InAlBSb3(010) surface (Cm, no. 8), film thickness 8.3 Å; LDA; ionization potential: 4.86 eV
KAuC2(110) surface (P4/mmm, no. 123), film thickness 12.0 Å; TPSS; ionization potential: 4.86 eV
LiCaAs, (001)-oriented film, ~8 Å thick, outermost Ca replaced by Sr; HISS; ionization potential: 2.34 eV
ordered Ga0.6Al0.4P0.2As0.8(010) surface (Cm, no. 8), film thickness 4.0 Å; HISS+SOC; ionization potential: 6.21 eV
CsVS3, (100)-oriented film, ca. 10 Å thick, in the ordered crystal's own setting, outermost S sites occupied by Se; LDA; ionization potential: 4.57 eV
KNaCdSnS4 (I-4), (100) surface, 17.4 Å film; SCAN+rVV10; ionization potential: 6.24 eV
AgInSTe(010) surface (Cc, no. 9), film thickness 8.6 Å; LDA; ionization potential: 5.72 eV
BaSr2Sc2O6(101) surface (I4/mmm, no. 139), film thickness 12.0 Å; HSEsol; ionization potential: 5.28 eV
CsKAgSb(110) surface (Ama2, no. 40), film thickness 12.8 Å; HISS; ionization potential: 2.81 eV
HgInPSe(11-20) surface (R3m, no. 160), film thickness 6.3 Å; HSE06; ionization potential: 5.80 eV
SrLaGaO4 (I4mm), (100) surface, 7.7 Å film; r2SCAN+D3(BJ)-ATM; ionization potential: 4.89 eV
MgCd4S5 (R3m), (11-20) surface, 4.1 Å film; r2SCAN; ionization potential: 6.34 eV
Li2CaAg2As2(10-11) surface (R-3m, no. 166), film thickness 11.2 Å; HSE06; ionization potential: 3.75 eV
ordered InP0.8As0.2(100) surface (I-4, no. 82), film thickness 14.0 Å; HSE06; ionization potential: 4.83 eV
Ba2AuP(110) surface (Fm-3m, no. 225), film thickness 13.8 Å; PBEsol; ionization potential: 2.98 eV
BaNiF6 (barium hexafluoronickelate(IV)), (11-20)-oriented film, thickness ≈ 11 Å; HSE06; ionization potential: 10.54 eV
MgCd3Zn2S6(10-10) surface (P31m, no. 157), film thickness 6.0 Å; r2SCAN; ionization potential: 6.50 eV
BaAgBiSe3 (P21/m), (010) surface, 4.3 Å film; SCAN+rVV10; ionization potential: 4.86 eV
Ruddlesden-Popper Sr3Fe2O6 (I4/mmm), (101) surface, 7.5 Å film; r2SCAN+rVV10 (remark: not the ground state); ionization potential: 3.58 eV
ordered Sn0.5Ge0.5O2(001) surface (C2/m, no. 12), film thickness 14.8 Å; r2SCAN; ionization potential: 8.63 eV
ordered In0.25Ga0.25Al0.5P(100) surface (I-42m, no. 121), film thickness 13.9 Å; optB88-vdW; ionization potential: 5.57 eV
Zr2Sn3S7Se3 (Cm, no. 8), free-standing 2D crystal, 1L; r2SCAN+D3(BJ); ionization potential: 6.56 eV
CdZn4Se4Te (I-4m2), (100) surface, 6.2 Å film; HSE06; ionization potential: 5.84 eV
GaAl2As3(11-20) surface (P3m1, no. 156), film thickness 4.0 Å; HSE06@PBE; ionization potential: 5.93 eV
SrBi2O6 (P63/mcm), (10-11) surface, 8.8 Å film; rev-vdW-DF2; ionization potential: 7.49 eV
Mg2Si3O8(110) surface (C2/m, no. 12), film thickness 14.2 Å; r2SCAN-L; ionization potential: 7.26 eV
AlOCl (aluminum oxychloride), free-standing 2D crystal; HISS; ionization potential: 9.74 eV
ordered Hf0.75Ti0.25S2 (R-3m, no. 166), free-standing 2D crystal, 2 layers thick; rVV10; ionization potential: 6.40 eV
Zn3SSeTe (Imm2), (100) surface, 4.0 Å film; PBEsol; ionization potential: 5.22 eV
TlCdSbCl6(11-20) surface (P312, no. 149), film thickness 10.2 Å; TASK; ionization potential: 7.32 eV
ordered PbSe0.4Te0.6(100) surface (Immm, no. 71), film thickness 4.4 Å; HISS (remark: doubtful: the cells may differ in a second way, such as a distortion that only some of them made, so their differences needn't come from the stated change); ionization potential: 5.05 eV
Mg2MnI6 (P-31m, no. 162), free-standing 2D crystal, 1L; r2SCAN; ionization potential: 6.27 eV